DFT results

Crystal & Case & Method & Remark & Result \\
\hline
amorphous InGaZnO4 of low density (5.53 g/cm³) & O atom (bonded to 2 In and 2 Zn; 3.37 Å from the defect) at an O vacancy (charge +2; the missing O was bonded to 3 In and 1 Ga; nearest metals In at 1.7 Å, Ga at 2.5 Å, In at 2.5 Å, In at 2.6 Å and Zn at 3.0 Å) & r²SCAN & not checked against measurements; a learned potential made the glass; includes a lasting rearrangement of the glass; without the cell's charged background, about 0.2 eV higher per unit of positive charge; with the core hole its sign may differ & O 1s binding energy shift in the initial-state approximation, relative to the O mean in the pristine film -0.12 eV; initial-state O 1s core-level binding energy shift relative to the same atom in the defect-free structure 0.23 eV \\
amorphous SiO2 with 4.1 OH per nm² & reaction O-H* + Ru(EtCp)2 → O-Ru(EtCp)* + EtCpH (Ru(EtCp)2 = bis(ethylcyclopentadienyl)ruthenium) at a full inhibitor layer of bis(dimethylamino)dimethylsilane (bound by SiMe2(NMe2)2 + H* → SiC4H12N* + C2H7N; 2.1 per nm²), less one molecule per cell,, 1.45 nm² cell, gas at 10 Pa & transition-state theory on optB88-vdW//r2SCAN+rVV10 & not checked against measurements; one patch of a glass that a learned potential made; the reference layer relaxed to a lower form; the slab has a lower form; with estimated vibrations & log10 of the site-normalised net rate (s⁻¹) at 150 °C, parallel reactions not considered -19.4; log10 of the site-normalised net rate (s⁻¹) at 250 °C, parallel reactions not considered -15.6; log10 of the site-normalised net rate (s⁻¹) at 350 °C, parallel reactions not considered -12.9 \\
Ru(0001) (clean surface) & reaction Ru(acac)2(CO)2 → Ru(acac)2(CO)* + CO* (Ru(acac)2(CO)2 = bis(acetylacetonato)dicarbonylruthenium) at a full inhibitor layer of aniline (bound by aniline → C6H6N* + ½ H2; 1.9 per nm²), less one molecule per cell,, 1.57 nm² slab cell, gas phase at 10 Pa & transition-state theory on r2SCAN+rVV10 & not checked against measurements; with estimated vibrations & log10 of the site-normalised net rate (s⁻¹) at 150 °C, parallel reactions not considered 4.1; log10 of the site-normalised net rate (s⁻¹) at 250 °C, parallel reactions not considered 3.9; log10 of the site-normalised net rate (s⁻¹) at 350 °C, parallel reactions not considered 3.6 \\